{"formula": "TiPt₂Al", "sg": "P4/mmm", "xc": "HSE06", "remark": "doubtful: differences from other cells or methods may come from unequal k-meshes, smearings or other settings", "C44 [GPa]": 114.4}
{"formula": "GdSb₂O₄Cl", "sg": "P4/mmm", "xc": "PBEsol+SOC", "CBM effective mass [m0]": 0.26}